Simulation summary

- thermal ALD of Rh on Rh(111) using sequential exposures to Rh(acac)(CO)2, CH3CH2I and H2, doses: 10 Pa for 2 s then 100 Pa for 10 s then 100 Pa for 10 s, with 5 s purges, acac: acetylacetonate: a mean-field microkinetic model on optB88-vdW//rev-vdW-DF2 (worse than guessing on published processes) (remark: this model missed its lab check; the model has no sink for the precursor's carbon, so any that stays limits growth; saturation is unsure, as dense layers rebuild the surface; no growth of Rh, with solid C favoured; that may be false, as this functional puts deposition too far uphill; not yet steady) net per-cycle Rh growth at 100 °C 0.11 atoms/nm²